crystal & symmetry & case & functional & remark & surface energy [J/m²] & experimental value \\
\hline
Mg17V6O32 (magnesium vanadium oxide) & R-3m, No. 166 & (01-12) face & r2SCAN & - & 1.27 & - \\
IrAsSe(01-15) & R-3, No. 148 & - & r²SCAN+rVV10 & may be polar & 1.81 & - \\
GeSiS4 & I-4 & (110) surface & r2SCAN & - & 0.54 & - \\
TiMnFeCo & F-43m & (331) surface & r2SCAN & - & 2.31 & - \\
Ac3AlO6 (actinium aluminum oxide) & Cmc21, No. 36 & (131) face & r2SCAN & may be polar & 1.09 & - \\
Nb-Tc-Os-Al compound NbTcOsAl & F-43m, No. 216 & (311) face & r2SCAN & - & 2.97 & - \\
RhBiSb (rhodium bismuth antimonide) & P21/c, No. 14 & (11-1) face & r2SCAN & - & 0.97 & - \\
platinous sulfide(101) & P42/mmc, No. 131 & - & r²SCAN+rVV10 & - & 1.15 & - \\
Ni-Cu-Au compound NiCu2Au5 & Pbam, No. 55 & (041) face, non-spin-polarized & r2SCAN & - & 1.14 & - \\
La-Mg-Ni compound LaMg2Ni9 & R-3m, No. 166 & (11-26) face & r2SCAN & - & 1.74 & - \\
TiSbTe(010) & Immm, No. 71 & - & r2SCAN & - & 0.43 & - \\
Se2S & C2 & (010) surface & r2SCAN & may be polar & 0.09 & - \\
Ba-La-Rh-Pd compound BaLaRhPd & Pmmn, No. 59 & (001) face & r²SCAN+rVV10 & - & 0.36 & - \\
Sr-Pt compound Sr3Pt2 & R-3, No. 148 & (11-20) face & r2SCAN & - & 0.62 & - \\
Tl2CuTaTe4 (thallium copper tantalum telluride) & C2/c, No. 15 & (101) face & r²SCAN+rVV10 & - & 0.24 & - \\
eta-carbide-type Ti3Cr3O(211) & - & non-spin-polarized & PBEsol & - & 2.91 & - \\
Co-Nb-Al compound Co2NbAl & P63/mmc, No. 194 & (10-10) face & r2SCAN & - & 2.71 & - \\
Co3Rh4Ge (cobalt rhodium germanide) & I4/mmm, No. 139 & (101) face & r2SCAN & - & 1.79 & - \\
ScHfRe3Al & R3m & (01-15) surface & r2SCAN & - & 2.51 & - \\
Mg-Ni-Ir-Cu compound Mg2Ni4Ir9Cu5 & R3m, No. 160 & (10-17) face & r2SCAN & - & 2.10 & - \\
As2S9(0001) & R32, No. 155 & - & r²SCAN+rVV10 & - & 0.07 & - \\
Tm3Al5O12 & Ia-3d & (110) surface & r2SCAN & - & 2.39 & - \\
Zr3Sb (zirconium antimonide) & P42/n, No. 86 & (110) face & PBEsol & - & 1.42 & - \\
SiC & Cmc21 & (001) surface & r2SCAN & may be polar & 2.06 & SiC (hexagonal, P63mc): mean surface energy 3 J/m² \\